Simulation summary

[MACE-MPA-0+D3(BJ) (machine-learned potential)] PdSr2O4 (Pbam): Voigt–Reuss–Hill shear modulus = 43.69 GPa, Young's modulus (Voigt–Reuss–Hill average) = 113.7 GPa, Poisson's ratio (Voigt–Reuss–Hill average) = 0.301, polycrystalline longitudinal sound velocity = 5.139 km s⁻¹, isotropic aggregate VS = 2.743 km s⁻¹, Debye temperature ΘD from the average sound velocity = 377.4 K
[PET-OMat-S (machine-learned potential)] Zn3Pt4Sc2 (C2/m): Voigt–Reuss–Hill shear modulus = 47.90 GPa, Young's modulus (Voigt–Reuss–Hill average) = 129.2 GPa, Poisson's ratio (Voigt–Reuss–Hill average) = 0.348, polycrystalline longitudinal sound velocity = 4.083 km s⁻¹, isotropic aggregate VS = 1.970 km s⁻¹, Debye temperature ΘD from the average sound velocity = 261.9 K
[PET-OMAD-S+D3(BJ) (machine-learned potential)] ordered K2.5Li0.5Sb (R-3m): Voigt–Reuss–Hill shear modulus = 7.11 GPa, Young's modulus (Voigt–Reuss–Hill average) = 18.53 GPa, elastic modulus C11 = 33.70 GPa, elastic modulus C12 = 13.36 GPa, elastic modulus C13 = 1.90 GPa, elastic modulus C33 = 39.29 GPa
[PET-MAD-S 1.6 (machine-learned potential)] Pb3SnTi12 (Imm2): Voigt–Reuss–Hill shear modulus = 27.57 GPa, Young's modulus (Voigt–Reuss–Hill average) = 75.61 GPa, highest phonon frequency at q = 0 for the cell used in the calculation = 263.0 cm⁻¹, alloy formation enthalpy from the Cmcm parent compounds Ti3Sn and Ti3Pb = 4.143 meV atom⁻¹, Poisson's ratio (Voigt–Reuss–Hill average) = 0.371, polycrystalline longitudinal sound velocity = 4.274 km s⁻¹
[PET-OMat-S (machine-learned potential)] Ni3Rh (Pmmn): Voigt–Reuss–Hill shear modulus = 79.50 GPa, Young's modulus (Voigt–Reuss–Hill average) = 211.6 GPa, Poisson's ratio (Voigt–Reuss–Hill average) = 0.331, polycrystalline longitudinal sound velocity = 5.652 km s⁻¹, isotropic aggregate VS = 2.842 km s⁻¹, Debye temperature ΘD from the average sound velocity = 417.2 K
[MACE-MPA-0 (machine-learned potential)] AlHgCdCuSe4 (I-4): Voigt–Reuss–Hill shear modulus = 17.48 GPa, Young's modulus (Voigt–Reuss–Hill average) = 46.82 GPa, elastic modulus C11 = 63.86 GPa, elastic modulus C12 = 42.63 GPa, elastic modulus C13 = 41.99 GPa, elastic modulus C33 = 57.75 GPa
[PET-OMAD-S (machine-learned potential)] Nb2Ti4CN5 (C2/m): Voigt–Reuss–Hill shear modulus = 155.7 GPa, Young's modulus (Voigt–Reuss–Hill average) = 389.3 GPa, Poisson's ratio (Voigt–Reuss–Hill average) = 0.251, polycrystalline longitudinal sound velocity = 8.504 km s⁻¹, isotropic aggregate VS = 4.905 km s⁻¹, Debye temperature ΘD from the average sound velocity = 757.0 K
[PET-MAD-S 1.6 (machine-learned potential)] Al2Y3S6 (C2/m): Voigt–Reuss–Hill shear modulus = 44.12 GPa, Young's modulus (Voigt–Reuss–Hill average) = 107.8 GPa, highest phonon frequency at q = 0 for the cell used in the calculation = 326.1 cm⁻¹, alloy formation enthalpy from the C2/m parent compounds Al5S6 and Y5S6 = 95.38 meV atom⁻¹, Poisson's ratio (Voigt–Reuss–Hill average) = 0.222, polycrystalline longitudinal sound velocity = 5.737 km s⁻¹
[PET-OMat-S (machine-learned potential)] GaMg5Pt4 (C2/m): Voigt–Reuss–Hill shear modulus = 35.07 GPa, Young's modulus (Voigt–Reuss–Hill average) = 93.39 GPa, highest phonon frequency at q = 0 for the cell used in the calculation = 311.9 cm⁻¹, alloy formation enthalpy from the P-3m1 parent compounds Pt2Mg3 and Pt2Ga3 = -16.14 meV atom⁻¹, Poisson's ratio (Voigt–Reuss–Hill average) = 0.332, polycrystalline longitudinal sound velocity = 3.989 km s⁻¹
[EAM (force field)] Co3Pt2Al (P4/mmm): Voigt–Reuss–Hill shear modulus = 57.70 GPa, Young's modulus (Voigt–Reuss–Hill average) = 155.5 GPa, elastic modulus C11 = 262.2 GPa, elastic modulus C12 = 103.5 GPa, elastic modulus C13 = 147.3 GPa, elastic modulus C33 = 207.6 GPa
[EAM (force field)] Ni3Pd2Co3 (P3m1): Voigt–Reuss–Hill shear modulus = 55.12 GPa, Young's modulus (Voigt–Reuss–Hill average) = 148.2 GPa, elastic modulus C11 = 246.6 GPa, elastic modulus C12 = 140.5 GPa, elastic modulus C13 = 100.2 GPa, elastic modulus C33 = 254.3 GPa
[MACE-MPA-0 (machine-learned potential)] Ag4PtRh4Pd3 (Cm): Voigt–Reuss–Hill shear modulus = 55.71 GPa, Young's modulus (Voigt–Reuss–Hill average) = 148.5 GPa, highest phonon frequency at q = 0 for the cell used in the calculation = 199.5 cm⁻¹, alloy formation enthalpy from the P2/m parent compounds RhPtAg and PdRhAg = -3.360 meV atom⁻¹, Poisson's ratio (Voigt–Reuss–Hill average) = 0.333, polycrystalline longitudinal sound velocity = 4.324 km s⁻¹
[EAM (force field)] AlAg6 (R-3): Voigt–Reuss–Hill shear modulus = 29.97 GPa, Young's modulus (Voigt–Reuss–Hill average) = 81.67 GPa, elastic modulus C11 = 149.7 GPa, elastic modulus C12 = 78.76 GPa, elastic modulus C13 = 69.15 GPa, elastic modulus C33 = 158.7 GPa
[DFT (r2SCAN)] Hg3MgO2S2 (C2): Voigt–Reuss–Hill shear modulus = 12.72 GPa, Young's modulus (Voigt–Reuss–Hill average) = 36.08 GPa, alloy formation enthalpy from the I-42d parent compounds Hg2OS and Mg2OS = -8.003 meV atom⁻¹, Poisson's ratio (Voigt–Reuss–Hill average) = 0.418, polycrystalline longitudinal sound velocity = 3.480 km s⁻¹, isotropic aggregate VS = 1.307 km s⁻¹
[PET-MAD-S 1.6 (machine-learned potential)] Ca3PdCu (P21/m): Voigt–Reuss–Hill shear modulus = 14.81 GPa, Young's modulus (Voigt–Reuss–Hill average) = 38.99 GPa, Poisson's ratio (Voigt–Reuss–Hill average) = 0.316, polycrystalline longitudinal sound velocity = 3.851 km s⁻¹, isotropic aggregate VS = 1.996 km s⁻¹, Debye temperature ΘD from the average sound velocity = 224.8 K
[DFT-PBEsol] Pb3SSe2 (C2/m): Voigt–Reuss–Hill shear modulus = 31.02 GPa, Young's modulus (Voigt–Reuss–Hill average) = 78.49 GPa, Poisson's ratio (Voigt–Reuss–Hill average) = 0.265, polycrystalline longitudinal sound velocity = 3.446 km s⁻¹, isotropic aggregate VS = 1.948 km s⁻¹, Debye temperature ΘD from the average sound velocity = 213.8 K
[PET-OMat-S (machine-learned potential)] Cs4TeHI (I4mm): Voigt–Reuss–Hill shear modulus = 4.80 GPa, Young's modulus (Voigt–Reuss–Hill average) = 12.26 GPa, elastic modulus C11 = 15.89 GPa, elastic modulus C12 = 3.56 GPa, elastic modulus C13 = 6.86 GPa, elastic modulus C33 = 17.32 GPa
[SevenNet-l3i5 (machine-learned potential)] Rh3W (Pmmn): Voigt–Reuss–Hill shear modulus = 68.52 GPa, Young's modulus (Voigt–Reuss–Hill average) = 189.0 GPa, Poisson's ratio (Voigt–Reuss–Hill average) = 0.379, polycrystalline longitudinal sound velocity = 5.006 km s⁻¹, isotropic aggregate VS = 2.208 km s⁻¹, Debye temperature ΘD from the average sound velocity = 304.0 K
[PET-OMAD-S (machine-learned potential)] MgRb2I4 (I4/mmm): Voigt–Reuss–Hill shear modulus = 5.20 GPa, Young's modulus (Voigt–Reuss–Hill average) = 13.80 GPa, elastic modulus C11 = 26.13 GPa, elastic modulus C12 = 4.13 GPa, elastic modulus C13 = 8.39 GPa, elastic modulus C33 = 26.41 GPa
[PET-MAD-S 1.6 (machine-learned potential)] Ti3VC3 (Cmcm): Voigt–Reuss–Hill shear modulus = 119.4 GPa, Young's modulus (Voigt–Reuss–Hill average) = 291.9 GPa, Poisson's ratio (Voigt–Reuss–Hill average) = 0.222, polycrystalline longitudinal sound velocity = 8.252 km s⁻¹, isotropic aggregate VS = 4.932 km s⁻¹, Debye temperature ΘD from the average sound velocity = 727.5 K
[PET-OMat-S (machine-learned potential)] MnP-type platinum silicide: Voigt–Reuss–Hill shear modulus = 61.25 GPa, Young's modulus (Voigt–Reuss–Hill average) = 164.7 GPa, Poisson's ratio (Voigt–Reuss–Hill average) = 0.344, polycrystalline longitudinal sound velocity = 4.619 km s⁻¹, isotropic aggregate VS = 2.250 km s⁻¹, Debye temperature ΘD from the average sound velocity = 303.1 K
[MACE-MPA-0 (machine-learned potential)] TiZrMg2O6 (P21/c): Voigt–Reuss–Hill shear modulus = 85.71 GPa, Young's modulus (Voigt–Reuss–Hill average) = 220.0 GPa, highest phonon frequency at q = 0 for the cell used in the calculation = 738.0 cm⁻¹, Poisson's ratio (Voigt–Reuss–Hill average) = 0.283, polycrystalline longitudinal sound velocity = 8.131 km s⁻¹, isotropic aggregate VS = 4.472 km s⁻¹
[DFT (r2SCAN)] AuLaAsH (P3m1): Voigt–Reuss–Hill shear modulus = 45.53 GPa, Young's modulus (Voigt–Reuss–Hill average) = 115.6 GPa, elastic modulus C11 = 176.1 GPa, elastic modulus C12 = 63.26 GPa, elastic modulus C13 = 48.54 GPa, elastic modulus C33 = 107.5 GPa
[PET-OMat-S (machine-learned potential)] Sc2SbBi (Pbcm): Voigt–Reuss–Hill shear modulus = 33.00 GPa, Young's modulus (Voigt–Reuss–Hill average) = 84.11 GPa, Poisson's ratio (Voigt–Reuss–Hill average) = 0.274, polycrystalline longitudinal sound velocity = 4.064 km s⁻¹, isotropic aggregate VS = 2.266 km s⁻¹, Debye temperature ΘD from the average sound velocity = 249.9 K